Computed values

Q: What does r2SCAN give for CaZnSn [P63mc]?
A: The formation energy is -0.59 eV/atom.

Q: What does HSE06 give for triclinic Al2Si2O9H4 [P1, triclinic]?
A: The calculated band gap is 7.07 eV.

Task: estimate the r2SCAN result for cubic IrNiNa2H6 [Fm-3m, cubic].
Answer: formation energy -0.27 eV/atom

Task: estimate the r2SCAN+rVV10 result for tetragonal NbTaS [P4/nmm, tetragonal].
Answer: width of the hyperbolic range of photon energy 0.00 eV, chroma C* 7, lightness L* 78, redness a* 0.00, yellowness b* 7 and least plasma energy over polarisations 2.21 eV

Task: estimate the r2SCAN+rVV10 result for hexagonal GaTiPt2 [P63/mmc, hexagonal].
Answer: density 13.30 g/cm³, energy above competing phases -4 meV/atom, cohesive energy 5.94 eV/atom and states at Fermi level 0.46 per eV per atom

Q: What does HSE06 give for cubic Li28Te17 [I-43m, cubic]?
A: The volume is 24.0 Å³/atom.

Q: What does PBEsol give for cubic cesium sodium lanthanum bromide?
A: The net magnetic moment is 0.00 μB/atom.

Q: What does r2SCAN give for TaH2 [Fm-3m] (no spin)?
A: The density is 13.26 g/cm³, the cohesive energy is 4.30 eV/atom and the states at Fermi level is 0.346 per eV per atom.

Q: What does r2SCAN+rVV10 give for monoclinic silver tetrafluoroaurate [C2/m, monoclinic]?
A: The density is 7.16 g/cm³, the energy above competing phases is 20 meV/atom and the cohesive energy is 3.03 eV/atom.

Task: estimate the HSE06 result for orthorhombic YLuS3 [Pnma, orthorhombic].
Answer: calculated least direct gap 1.61 eV

Task: estimate the r2SCAN result for SrPd2H3 [Immm] (no spin).
Answer: density 7.10 g/cm³, cohesive energy 3.29 eV/atom and states at Fermi level 0.113 per eV per atom

Q: What does r2SCAN+rVV10 give for triclinic Hg2PbI6 [P1, triclinic]?
A: The density is 6.17 g/cm³, the energy above competing phases is 20 meV/atom and the cohesive energy is 1.92 eV/atom.

Task: estimate the rev-vdW-DF2 result for monoclinic In2NO2Cl5 [C2, monoclinic].
Answer: density 3.09 g/cm³ and energy above competing phases 96 meV/atom

Q: What does r2SCAN+rVV10 give for orthorhombic LaGeBi [Cmcm, orthorhombic]?
A: The formation energy is -0.84 eV/atom.

Q: What does HSE06 give for cubic thallous borohydride [F-43m, cubic]?
A: The calculated least direct gap is 4.83 eV.

Q: What does r2SCAN give for hexagonal KV3O12SeTe [P63, hexagonal]?
A: The static dielectric constant is 13.7.